Computed values

compound & system & functional & remark & Morse-corrected vibrational frequency [cm^-1] \\
\hline
Q³ α-cristobalite SiO$_2$(101) surface (4.9 SiOH nm⁻²) & band of the O-H stretch of hydrogen-bonded OH bonded to Si (2 modes per cell) at the reacting site before the step Hf-O-H* + SiCl4 → Hf-O-SiCl3* + HCl (earlier: HfCl4 binds at O-H and loses Cl as HCl, then H2O replaces the grafted group's Cl with OH, releasing HCl (three times)), in-plane cell area of 1.6 nm² & r²SCAN+rVV10 & such values missed their lab check in r2SCAN+rVV10; rough for a hydrogen-bonded group & 3072 \\